AM05 run on rhombohedral Hg2STe(11-20) surface (space group R3m), film 4.4 angstroms in thickness finished: electron affinity = 3.5 eV
HSE06 run on h-BN-type magnesium oxide(0001) surface, film 12.7 angstroms in thickness finished: electron affinity = 1.9 eV [expt.: MgO (Fm-3m): electron affinity 1 eV]
rev-vdW-DF2 run on SiH (space group P-3m1), sheet, 5 layers finished: electron affinity = 3.3 eV
HSE06@PBE run on r-BN (space group R3m), sheet, 2 layers (remark: doubtful) finished: electron affinity = 1.0 eV [expt.: BN (cubic, F-43m): electron affinity -0.3 eV]
HSEsol run on trigonal InAlAsSb(11-20) surface (space group P3m1), film 8.6 angstroms in thickness finished: electron affinity = 3.7 eV
PBE+D3(BJ) run on rhombohedral Sb2SSeTe (space group R3m), two-dimensional (2D) nanosheet, number of layers: 2 (remark: doubtful) finished: electron affinity = 4.5 eV
PBEsol run on cubic germanium diselenide(110) surface (space group Pa-3), film 9.6 angstroms in thickness finished: electron affinity = 4.0 eV
PBE run on orthorhombic Ge5Si(010) surface (space group Imm2), slab thickness 12.0 Å, H-passivated finished: electron affinity = 3.7 eV
LDA run on monoclinic HZO(010) surface (space group P21/c), film 9.7 angstroms in thickness finished: electron affinity = 3.8 eV
PBEsol run on orthorhombic SrCa2MgPb2(100) surface (space group Pmn21), film 5.1 angstroms in thickness finished: electron affinity = 1.4 eV
r2SCAN+SOC run on trigonal bismuth telluroiodide (space group P3m1), two-dimensional (2D) nanosheet, 1 ML (remark: doubtful) finished: electron affinity = 5.1 eV
PBE run on rhombohedral In5NP2As2(11-20) surface (space group R3m), film 4.2 angstroms in thickness finished: electron affinity = 3.8 eV